rhombohedral IrIn₆O₁₂ (R3̄), temperature: 300 | HSE06 | relative weight of the four-phonon channel in the scattering of phonons that carry heat, from HSE06-based Boltzmann transport at 300 K 14.9 % | cutoff MFP giving half of the total lattice thermal conductivity at 300 K by the BTE with the HSE06 hybrid functional 43.9 nm
orthorhombic FeScB₄ (Pbam) | r2SCAN | G 208 GPa | Young's modulus 484 GPa
monoclinic V₂Ag₂O₇ (C2/c) | r2SCAN+U | volume per atom 15.5 Å3/atom
tetragonal ScBiO₄ (I4₁md) | r2SCAN | r2SCAN high-frequency relative permittivity 5.51